| formula | space group | case | theory | remark | result | measured |
|---|---|---|---|---|---|---|
| CsNaCd8Bi6 | Pmmm | -0.75% biaxial strain in the (001) plane | DFT (PBE) | - | cell length a 4.872 Å; cell length b 9.708 Å; c 11.31 Å; mass density 7.167 g/cm³; average distance from each atom to its closest neighbor 3.135 Å; shortest Cs–X distance (X in the first shell) 3.991 Å | - |
| tetragonal GdFe4Al8 | I4/mmm | -0.8% biaxial strain in the (001) plane | DFT (PBEsol) | - | cell length a 8.568 Å; c 4.981 Å; mass density 5.418 g/cm³; average distance from each atom to its closest neighbor 2.555 Å; shortest Al–X distance (X in the first shell) 2.490 Å; longest Al bond length in the first coordination shell 3.157 Å | unstrained GdFe4Al8 (ThMn12 type, I4/mmm): a = 8.75, c = 5.01 Å (X-ray diffraction) |
| Mg2SnGeN4 | Pc | +1% biaxial strain in the (001) plane | DFT (PBEsol) | - | cell length a 5.383 Å; cell length b 5.770 Å; c 8.573 Å; mass density 4.735 g/cm³; average distance from each atom to its closest neighbor 1.948 Å; shortest N–X distance (X in the first shell) 1.873 Å | - |
| rhombohedral Cd3Ga2O6 | R3m | - | DFT (PBEsol) | - | cell length a 3.331 Å; c 45.44 Å; mass density 6.534 g/cm³; average distance from each atom to its closest neighbor 2.067 Å | - |
| h-BN | P63/mmc | -0.5% biaxial strain in the (0001) plane | r2SCAN+rVV10 | - | cell length a 2.489 Å; c 6.525 Å; mass density 2.355 g/cm³; average distance from each atom to its closest neighbor 1.437 Å; shortest B–X distance (X in the first shell) 1.437 Å; longest B bond length in the first coordination shell 1.437 Å | unstrained BN (hexagonal (h-BN), P63/mmc): a = 2.504, c = 6.66 Å; unstrained BN (hexagonal, P63/mmc): density = 2.2 g/cm³ |
| monoclinic RuFe | Cm | +0.5% biaxial strain in the (001) plane | DFT (PBEsol) | doubtful | cell length a 8.492 Å; cell length b 2.586 Å; c 7.117 Å; mass density 11.03 g/cm³; average distance from each atom to its closest neighbor 2.500 Å; shortest Fe–X distance (X in the first shell) 2.480 Å | - |
| orthorhombic Ta2O5 | Pmmn | +1% biaxial strain in the (100) plane | DFT (PBE) | - | cell length a 3.840 Å; cell length b 13.26 Å; c 3.944 Å; mass density 7.308 g/cm³; average distance from each atom to its closest neighbor 1.912 Å; shortest O–X distance (X in the first shell) 1.866 Å | unstrained Ta2O5 (β, orthorhombic): density = 8.18 g/cm³ |
| triclinic In2Ga4ScAlSe12 | P1 | +0.75% biaxial strain in the (010) plane | DFT (PBEsol) | - | cell length a 7.845 Å; cell length b 8.387 Å; c 8.555 Å; mass density 5.373 g/cm³; average distance from each atom to its closest neighbor 2.503 Å; shortest Ga–X distance (X in the first shell) 2.429 Å | - |
| Ag2MnSnS4 | I-42m | -1% biaxial strain in the (001) plane | DFT (PBEsol) | - | cell length a 5.507 Å; c 11.82 Å; mass density 4.796 g/cm³; average distance from each atom to its closest neighbor 2.403 Å; shortest Ag–X distance (X in the first shell) 2.492 Å; longest Ag bond length in the first coordination shell 2.492 Å | unstrained Ag2MnSnS4 (agmantinite, orthorhombic, Pmn21): density = 4.574 g/cm³ (natural mineral, from X-ray cell) |
| rhombohedral In3Ga2P5 | R3m | +1.5% uniaxial strain along [11-20] | DFT (PBEsol) | - | cell length a 4.030 Å; c 49.44 Å; mass density 4.531 g/cm³; average distance from each atom to its closest neighbor 2.439 Å; shortest P–X distance (X in the first shell) 2.351 Å; longest P bond length in the first coordination shell 2.547 Å | - |
| hexagonal CO2 | P6_222 | at 12 GPa | DFT (r2SCAN) | - | cell length a 4.175 Å; c 4.586 Å; mass density 3.168 g/cm³; average distance from each atom to its closest neighbor 1.368 Å; shortest C–X distance (X in the first shell) 1.368 Å; longest C bond length in the first coordination shell 1.368 Å | CO2 (cubic, Pa-3) at ambient pressure: density = 1.56 g/cm³ (194 K) |
| tetragonal WMoO6 | P4/mmm | at 10 GPa | DFT (PBE) | - | cell length a 3.768 Å; c 7.535 Å; mass density 5.832 g/cm³; average distance from each atom to its closest neighbor 1.882 Å; shortest Mo–X distance (X in the first shell) 1.879 Å; longest Mo bond length in the first coordination shell 1.884 Å | - |
| trigonal Co2Cu | P-3m1 | -2% biaxial strain in the (0001) plane | DFT (PBEsol) | - | cell length a 2.416 Å; c 6.171 Å; mass density 9.655 g/cm³; average distance from each atom to its closest neighbor 2.396 Å; shortest Cu–X distance (X in the first shell) 2.416 Å; longest Cu bond length in the first coordination shell 2.536 Å | - |
| orthorhombic Lu2RhCoC2 | Pmmm | +1.5% biaxial strain in the (100) plane | DFT (PBEsol) | - | cell length a 3.536 Å; cell length b 3.828 Å; c 6.532 Å; mass density 10.06 g/cm³; average distance from each atom to its closest neighbor 2.038 Å; shortest Lu–X distance (X in the first shell) 2.431 Å | - |
| rhombohedral GaAl4P5 | R3m | +2% biaxial strain in the (0001) plane | DFT (PBEsol) | - | cell length a 3.942 Å; c 46.82 Å; mass density 2.629 g/cm³; average distance from each atom to its closest neighbor 2.369 Å; shortest Al–X distance (X in the first shell) 2.367 Å; longest Al bond length in the first coordination shell 2.398 Å | - |
| dhcp Al | P6_3/mmc | at 3 GPa | DFT (r2SCAN) | - | cell length a 2.797 Å; c 9.111 Å; mass density 2.902 g/cm³; average distance from each atom to its closest neighbor 2.792 Å; shortest Al–X distance (X in the first shell) 2.792 Å; longest Al bond length in the first coordination shell 2.797 Å | Al (fcc, Fm-3m) at ambient pressure: density = 2.7 g/cm³ |
| Na2NiBiF7 | Ima2 | - | PBE+U | - | cell length a 10.80 Å; cell length b 7.847 Å; c 7.735 Å | - |
| monoclinic Ti3CN2 | C2/m | - | DFT (r2SCAN) | - | cell length a 9.534 Å; cell length b 4.261 Å; c 6.030 Å; mass density 5.251 g/cm³; average distance from each atom to its closest neighbor 2.116 Å; ∠(a, c) of the conventional cell 108.5 degrees | - |
| trigonal CrSe2 | P-3m1 | +1.5% biaxial strain in the (0001) plane | rev-vdW-DF2 | - | cell length a 3.540 Å; c 5.561 Å; mass density 5.777 g/cm³; average distance from each atom to its closest neighbor 2.489 Å; shortest Se–X distance (X in the first shell) 2.489 Å; longest Se bond length in the first coordination shell 2.489 Å | unstrained CrSe2 (octahedral coordination, P-3m1): a = 3.399, c = 5.915 Å |
| orthorhombic ZrW2NbC4 | Pmm2 | at 5 GPa | DFT (r2SCAN) | - | cell length a 3.003 Å; cell length b 5.711 Å; c 5.246 Å; mass density 11.07 g/cm³; average distance from each atom to its closest neighbor 2.191 Å; average distance from the Zr site to its 6 nearest neighbors 2.333 Å | - |
| TiSiO4 | I41md | at 6 GPa | DFT (PBE) | - | cell length a 6.180 Å; c 5.729 Å; mass density 4.248 g/cm³; average distance from each atom to its closest neighbor 1.792 Å; shortest O–X distance (X in the first shell) 1.745 Å; longest O bond length in the first coordination shell 1.974 Å | - |
| monoclinic Ga4TeSe3 | P2/m | - | r2SCAN+D3(BJ) | - | cell length a 6.624 Å; cell length b 3.844 Å; c 16.35 Å; mass density 5.133 g/cm³; average distance from each atom to its closest neighbor 2.466 Å; ∠(a, c) of the conventional cell 90.91 degrees | - |
| rhombohedral PtBiSb | R3 | -1% biaxial strain in the (0001) plane | DFT (r2SCAN) | - | cell length a 9.288 Å; c 11.63 Å; mass density 12.05 g/cm³; average distance from each atom to its closest neighbor 2.710 Å; shortest Sb–X distance (X in the first shell) 2.657 Å; longest Sb bond length in the first coordination shell 2.922 Å | - |
| Ag5CuSn2 | Pm | - | DFT (PBEsol) | - | cell length a 5.047 Å; cell length b 4.705 Å; c 5.894 Å; mass density 9.971 g/cm³; average distance from each atom to its closest neighbor 2.850 Å; ∠(a, c) of the conventional cell 90.34 degrees | - |